DFT-PBEsol predicts that the (100) AgGaS2 surface (Pmn21, #31) (7.8-Å-thick slab) has a CBM depth below vacuum of 4.3 eV. PBEsol+DMFT gives Zr3Nb3Au2 (R32) a largest long-lived d-shell local moment in the paramagnetic state of 0.121 Bohr magnetons, a largest instantaneous d-shell moment m_inst of 1.776 Bohr magnetons and a mass enhancement m*/m of 1.094. DFT-r2SCAN predicts that a P dopant on a Se site (P_Se) (site 1 of 3) in Cd5HgSe3Te3 (P3m1, #156) (site fraction 1/9) has a substitution energy of 2.1 eV. r2SCAN+D3(BJ) gives the (11-20) surface of YAlCO (P63mc) (3.4 Å film) an IP of 3.6 eV.